Within r2SCAN+U, SnCrBa2O6 (I4/mmm) is found to have an ab-plane effective electron mass of 2.4 m₀ and an effective mass of electrons along the crystallographic c axis of 22 m₀.
Within r2SCAN+rVV10, InCe3Na3S8 (R-3m) is found to have an atomic volume of 25 Å³ per atom.
Within r2SCAN, PdRh4La2Sb3 (P-4m2) is found to have an atomic volume of 21 Å³ per atom.
Within r2SCAN shifted to the HSE06 gap, Re2SrBa3O9 (P6_3/m) is found to have a n⊥c (λ = 589 nm) of 1.36 and a n (E ∥ c, λ = 589 nm) of 0.02.